Calculated properties

compound & system & functional & remark & result \\
\hline
(V_O + N) near the interface of amorphous SiO$_2$ with overlying orthorhombic Hf$_{0.5}$Zr$_{0.5}$O$_2$(100) & 0.3 Å from interface 1, on the orthorhombic Hf$_{0.5}$Zr$_{0.5}$O$_2$ side & HISS & one site in one model; the passivant doesn't stay bonded at the defect; includes a wider rearrangement of the stack; its depth differs with its charge; the same calculation in HSE06 missed its lab check & Fermi energy, from the orthorhombic Hf$_{0.5}$Zr$_{0.5}$O$_2$ VBM, at which charge states +5 and +3 are equally stable 2.30 eV \\
(V_O + H) near the interface of amorphous Al$_2$O$_3$ with overlying orthorhombic Hf$_{0.5}$Zr$_{0.5}$O$_2$(100) & 0.7 Å from interface 1 on the amorphous Al$_2$O$_3$ side & TASK & one site in one model; a metastable level in HSE06; the passivant doesn't stay bonded at the defect; its depth differs with its charge; the same calculation in HSE06 missed its lab check & Fermi energy, from the orthorhombic Hf$_{0.5}$Zr$_{0.5}$O$_2$ VBM, at which charge states +3 and +2 are equally stable 3.86 eV \\